Within r2SCAN+rVV10, averaged at 300 K, NaAg3Br4 in No. 221 is found to have a direction-averaged hole mass of 0.77 m₀.
Y3Zn11 in No. 71 was studied in r2SCAN+rVV10, where its volume equals 17 Å³/atom.
LiPdBe2 in No. 225 was studied in r2SCAN, where its volume equals 11 Å³/atom.
Within r2SCAN, lutetia in No. 60 is found to have a formation energy per atom of -3.8 eV atom⁻¹. As measured, Lu2O3 (Ia-3) has a formation enthalpy of -452.8 kcal/mol (298 K, combustion calorimetry).
caesium borohydride in No. 216 was studied in r2SCAN, static, by perturbation theory, where its powder average of the second-order non-linear coefficient d at zero frequency equals 0.13 pm/V and its maximum co-polarised NLO coefficient d in the static limit equals 0.18 pm/V.
URuGa2 in No. 63 was studied in r2SCAN, where its calculated density equals 11.05 g/cc, its decomposition energy (negative if stable) equals -12 meV atom⁻¹, its cohesive energy per atom equals 4.83 eV atom⁻¹ and its N(EF) equals 0.45 per eV per atom.
Within r2SCAN+D4, Hg2SbF7 in C2/m is found to have a formation energy per atom of -2.1 eV atom⁻¹.
Within a fit to the RPA's screening (on r2SCAN's bands), chalcopyrite BeSiAs2 in I-42d is found to have an inverse screening length μ of 1.24 Å⁻¹.
Li2CeP2 in P-3m1 was studied in r2SCAN+rVV10, where its volume equals 20 Å³/atom.
The (3 3 1) facet of Nb12AlGe2Te in No. 202 was studied in PBEsol, where its γ_surf equals 2.1 J m-2.
Within r2SCAN+rVV10, Rb2HfSe3 in C2/c is found to have a net magnetic moment μ of 0.0 μB per atom.
CaAlB4 in P6/mmm was studied in r2SCAN, from the optical spectrum, where its intraband plasma energy ħω_p equals 4.73 eV.